Simulation summary

Ag1 Ba1 F6 Rh1 (P312), mobile holes (h⁺) by r²SCAN + spin-orbit coupling (remark: The holes are so heavy that they may hop rather than move in bands, which the calculation assumes) → Seebeck coefficient at 600 K (doping 1e+18 per cm³) 858 μV/K, Seebeck coefficient at 600 K (doping 1e+19 per cm³) 660 μV/K, Seebeck coefficient at 600 K (doping 1e+20 per cm³) 461 μV/K, Seebeck coefficient at 600 K (doping 1e+21 per cm³) 261 μV/K
F2 Ga1 (C2/c), mobile holes (h⁺) by r²SCAN + spin-orbit coupling → Seebeck coefficient at 600 K (doping 1e+18 per cm³) 692 μV/K, Seebeck coefficient at 600 K (doping 1e+19 per cm³) 493 μV/K, Seebeck coefficient at 600 K (doping 1e+20 per cm³) 297 μV/K, Seebeck coefficient at 600 K (doping 1e+21 per cm³) 112 μV/K
Ba2 O3 Pd1 (Immm), conduction electrons by HSE06 + spin-orbit coupling → Seebeck coefficient at 600 K (doping 1e+18 per cm³) -626 μV/K, Seebeck coefficient at 600 K (doping 1e+19 per cm³) -428 μV/K, Seebeck coefficient at 600 K (doping 1e+20 per cm³) -238 μV/K, Seebeck coefficient at 600 K (doping 1e+21 per cm³) -84 μV/K
Pt5PbSi (P4/mmm), electrons by HSE06 + spin-orbit coupling → Seebeck coefficient at 600 K (doping 1e+18 per cm³) 1 μV/K, Seebeck coefficient at 600 K (doping 1e+19 per cm³) 0 μV/K, Seebeck coefficient at 600 K (doping 1e+20 per cm³) 0 μV/K, Seebeck coefficient at 600 K (doping 1e+21 per cm³) -8 μV/K